Simulation summary

monoclinic FeAuSb4(001) in P2_1/c, no. 14, 12.9-Å-thick slab / HSE12 (remark: doubtful) / electron affinity: 3.98 eV
Ta2W2O11 in R-3m, sheet, 1 layer / r2SCAN+D3(BJ) / electron affinity: 5.79 eV
monoclinic LuInI6 in C2, no. 5, nanosheet, 1-layer / rev-vdW-DF2 / electron affinity: 4.84 eV
ordered InP0.75As0.25, (11-20)-oriented slab, approx. thickness: 10 Å, orientation: {110} (parent cubic basis), substitution: N for outermost As / r2SCAN+D4 / electron affinity: 4.17 eV
rhombohedral Ga5N2P2Sb(11-20) in R3m, no. 160, 5.5-Å-thick slab / DFT-PBEsol / electron affinity: 4.54 eV
GeSi3 in P-4m2, (100) surface, 5.8 Å film, hydrogen-capped / DFT (LDA) / electron affinity: 3.23 eV
monoclinic CaNb2O6(010) in C2/m, no. 12, 3.8-Å-thick slab / HSE12s / electron affinity: 3.39 eV
orthorhombic BaSrSi(100) in Pnma, no. 62, 12.6-Å-thick slab / DFT (LDA) / electron affinity: 0.57 eV
HfH2Se2 in C2/m, (110) surface, 13.2 Å film / mBEEF / electron affinity: 5.32 eV
Al2BAs3, (010)-oriented slab, thickness: approx. 11 Å, indexing: ordered cell / r2SCAN+D3(BJ) / electron affinity: 4.04 eV
Ba2InPbP, (010)-oriented slab, thickness ≈ 10 Å, indices referred to the ordered cell, Al substituted for the outermost In / DFT-r2SCAN / electron affinity: 2.81 eV
hexagonal SnAt2 in P6_3mc, no. 186, nanosheet, number of layers: 2 / TASK / electron affinity: 3.05 eV
BiSb3SeTe5, nanosheet / HSE06@PBE (remark: doubtful) / electron affinity: 4.00 eV
Bi2Sb2S3Se3, P substituting for Sb (6-fold site) in a sheet, 1 in 12 / BEEF-vdW (remark: doubtful) / electron affinity: 4.65 eV
monoclinic Cu2CdGeS3Se(010) in Cm, no. 8, 11.7-Å-thick slab / DFT-PBEsol / electron affinity: 4.65 eV
monoclinic ZrS2Br2 in C2/m, no. 12, nanosheet, number of layers: 2 / HSE06+D3 / electron affinity: 4.30 eV